First-principles data

Ta3NbSi3 (Cmcm, #63) | PBEsol | E_form -0.39 eV atom⁻¹